First-principles data

Formula	Symmetry	System	Method	Remark	Result
IrCu	R-3m	-	r²SCAN+rVV10	-	density of states within about 0.2 eV of the Fermi energy 1.131 states/eV per atom; Fermi velocity averaged over the Fermi surface 3.803 10⁵ m/s
CuPt-ordered In0.5Ga0.5As (11-20)	-	8.4 Å thin film	r²SCAN	doubtful: it includes the strain energy of another functional's geometry	surface energy γ 0.57 J/m2